Simulation summary

reconstructed rutile TiO2(110) after fluorination, with terminal and bridging F and 5.2 O nm⁻² each replaced by 2 F, reaction O(surface) + 2 HF(g) → 2 F(surface) + H2O(g), 1.15 nm² slab cell
functional: HSE06//r²SCAN+rVV10
remark: not checked against measurements; a rebuilt layer, which a real surface needn't reach; sensitive to the slab's thickness
mean energy change of the reaction on going from 3.5 nm⁻² to this coverage: -0.79 eV

GaAs (110) surface, bare before adsorption, with 8.9 × 10¹⁴ H atoms/cm² adsorbed, reaction H(g) → H(surface), 1.35 nm² slab cell
functional: HSE06//r²SCAN+rVV10
remark: r2SCAN+rVV10 missed its lab check on metals
average reaction energy from zero to this coverage: -2.42 eV

initially clean Si(111)-(2×2) adatom–rest-atom surface after adsorption of 15.6 Br atoms per nm², reaction 1/2 Br2(g) → Br(surface), 1.53 nm² slab cell
functional: rev-vdW-DF2//r²SCAN+rVV10
remark: r2SCAN+rVV10 missed its lab check on metals; a rebuilt layer, which a real surface needn't reach
average reaction energy from zero to this coverage: -1.44 eV
mean energy change of the reaction on going from 11.7 nm⁻² to this coverage: -0.84 eV

initially bare NiSi(010), in the setting Pnma, whose b is the shortest axis, after adsorbing 3.5 O per nm², reaction O(g) → O(surface), 1.13 nm² cell
functional: rev-vdW-DF2//r²SCAN+rVV10
remark: not checked against measurements; a rebuilt layer, which a real surface needn't reach; the starting surface has a lower form
average reaction energy from zero to this coverage: -6.81 eV

diamond(111), with one H on each top C atom, after replacing 13.7 H per nm² by F, reaction H(surface) + HF(g) → F(surface) + H2(g), 0.88 nm² slab cell
functional: HSE06//r²SCAN+rVV10
remark: r2SCAN+rVV10 missed its lab check on metals
average reaction energy from zero to this coverage: 1.21 eV
mean energy change of the reaction on going from 9.1 nm⁻² to this coverage: 1.55 eV

AlN (10-10) surface, bare before adsorption, with 13.0 × 10¹⁴ Cl atoms/cm² adsorbed, reaction Cl(g) → Cl(surface), 0.93 nm² slab cell
functional: HSE06//r²SCAN+rVV10
remark: not checked against measurements; a rebuilt layer, which a real surface needn't reach
average reaction energy from zero to this coverage: -2.48 eV

Br/Al(100) with 12.6 Br atoms nm⁻² adsorbed on the originally clean surface, reaction Br(g) → Br(surface), 1.27 nm² slab cell
functional: rev-vdW-DF2//r²SCAN+rVV10
remark: r2SCAN+rVV10 missed its lab check; a rebuilt layer, which a real surface needn't reach
average reaction energy from zero to this coverage: -3.02 eV

GaN(10-10), with one F on each top Ga and one H on each top N, after replacing 2.0 N per nm² by 3 F each, reaction N(surface) + 3/2 F2(g) → 3 F(surface) + 1/2 N2(g), 0.99 nm² cell
functional: rev-vdW-DF2//r²SCAN+rVV10
remark: not checked against measurements; a rebuilt layer, which a real surface needn't reach
average reaction energy from zero to this coverage: -8.39 eV

initially bare α-Al2O3(1-102), after replacing 1.6 O per nm² by 2 Cl each, reaction O(surface) + Cl2(g) → 2 Cl(surface) + 1/2 O2(g), 1.22 nm² cell
functional: r²SCAN+rVV10
remark: not checked against measurements; a rebuilt layer, which a real surface needn't reach
average reaction energy from zero to this coverage: -0.71 eV

0.7 O per nm² adsorbed on fully H-capped Ge(110) (one H on every topmost Ge), reaction H2O(g) → O(surface) + H2(g), 1.36 nm² slab cell
functional: RPBE//r²SCAN+rVV10
remark: r2SCAN+rVV10 missed its lab check on metals
average reaction energy from zero to this coverage: 0.09 eV

initially bare rutile GeO2(110), after replacing 5.6 O per nm² by S, reaction O(surface) + H2S(g) → S(surface) + H2O(g), 1.07 nm² slab cell
functional: RPBE//r²SCAN+rVV10
remark: not checked against measurements; a rebuilt layer, which a real surface needn't reach; sensitive to the slab's thickness
average reaction energy from zero to this coverage: 0.01 eV
mean energy change of the reaction on going from 3.7 nm⁻² to this coverage: -0.03 eV

H-terminated 4H-SiC(000-1) (one H per top C) with 9.2 H per nm² replaced by F, reaction H(surface) + HF(g) → F(surface) + H2(g), 0.98 nm² slab cell
functional: rev-vdW-DF2//r²SCAN+rVV10
remark: r2SCAN+rVV10 missed its lab check on metals; a rebuilt layer, which a real surface needn't reach; on the hexagonally stacked one of this polytype's two terraces; this coverage is unstable against its neighbours, or a lower structure was missed
average reaction energy from zero to this coverage: 0.22 eV
mean energy change of the reaction on going from 6.1 nm⁻² to this coverage: -0.17 eV

C54-TiSi2(001), restructured from the clean surface, after adsorbing 11.5 Br per nm², reaction HBr(g) → Br(surface) + 1/2 H2(g), 1.57 nm² slab cell
functional: RPBE//r²SCAN+rVV10
remark: not checked against measurements; a rebuilt layer, which a real surface needn't reach
average reaction energy from zero to this coverage: -0.80 eV

initially bare CoSi2(111), ending in a Si-Co-Si trilayer, after adsorbing 8.2 Cl per nm², reaction Cl(g) → Cl(surface), 1.10 nm² cell
functional: rev-vdW-DF2//r²SCAN+rVV10
remark: not checked against measurements
average reaction energy from zero to this coverage: -3.50 eV

surface obtained from bare rutile SnO2(110) by removing 1.6 O per nm² and incorporating 2 F for every O lost, reaction O(surface) + F2(g) → 2 F(surface) + 1/2 O2(g), 1.29 nm² slab cell
functional: RPBE//r²SCAN+rVV10
remark: not checked against measurements; sensitive to the slab's thickness
average reaction energy from zero to this coverage: -4.58 eV

initially bare Co(0001), after adsorbing 14.3 H per nm², reaction H(g) → H(surface), 0.63 nm² cell
functional: RPBE//r²SCAN+rVV10
remark: r2SCAN+rVV10 missed its lab check
average reaction energy from zero to this coverage: -2.62 eV

initially bare Ru(10-10), after adsorbing 1.1 I per nm², reaction I(g) → I(surface), 0.92 nm² cell
functional: RPBE//r²SCAN+rVV10
remark: r2SCAN+rVV10 missed its lab check; r2SCAN+rVV10's magnetism here may be an artefact
average reaction energy from zero to this coverage: -2.90 eV

initially bare InP(110), after adsorbing 5.4 Cl per nm², reaction 1/2 Cl2(g) → Cl(surface), 1.47 nm² cell
functional: RPBE//r²SCAN+rVV10
remark: r2SCAN+rVV10 missed its lab check on metals; a rebuilt layer, which a real surface needn't reach
mean energy change of the reaction on going from 4.1 nm⁻² to this coverage: -1.50 eV

S/Rh(111) with 5.4 S atoms nm⁻² adsorbed on the originally clean surface, reaction H2S(g) → S(surface) + H2(g), 0.75 nm² slab cell
functional: r²SCAN+rVV10
remark: this method missed its lab check; r2SCAN+rVV10's magnetism here may be an artefact
average reaction energy from zero to this coverage: -2.43 eV

hydroxylated cubic bixbyite Y2O3(111) (initial bridging OH density 3.1 nm⁻²) at an adsorbed HCl coverage of 4.1 nm⁻², reaction HCl(g) → HCl(surface, split or whole), 1.94 nm² slab cell
functional: rev-vdW-DF2//r²SCAN+rVV10
remark: not checked against measurements; a rebuilt layer, which a real surface needn't reach
average reaction energy from zero to this coverage: -1.93 eV
mean energy change of the reaction on going from 3.1 nm⁻² to this coverage: -1.22 eV

F/Ir(100) with 20.4 F atoms nm⁻² adsorbed on the originally clean surface, reaction F(g) → F(surface), 1.18 nm² slab cell
functional: rev-vdW-DF2//r²SCAN+rVV10
remark: r2SCAN+rVV10 missed its lab check; a rebuilt layer, which a real surface needn't reach
average reaction energy from zero to this coverage: -3.38 eV

initially bare Si0.5Ge0.5(100)-p(2×2) with buckled dimers after adsorption of 9.8 Br per nm², reaction Br(g) → Br(surface), 1.23 nm² slab cell
functional: rev-vdW-DF2//r²SCAN+rVV10
remark: r2SCAN+rVV10 missed its lab check on metals; a rebuilt layer, which a real surface needn't reach; one random arrangement of the alloy
average reaction energy from zero to this coverage: -2.86 eV

O/Ta(110) with 13.0 O atoms nm⁻² adsorbed on the originally clean surface, reaction O(g) → O(surface), 0.92 nm² slab cell
functional: r²SCAN+rVV10
remark: this method missed its lab check
average reaction energy from zero to this coverage: -7.81 eV

initially bare cubic TaN(100), after replacing 5.2 N per nm² by 2 O each, reaction N(surface) + O2(g) → 2 O(surface) + 1/2 N2(g), 0.77 nm² cell
functional: rev-vdW-DF2//r²SCAN+rVV10
remark: not checked against measurements; a rebuilt layer, which a real surface needn't reach; the slab may be too thin; the starting surface has a lower form
average reaction energy from zero to this coverage: -6.89 eV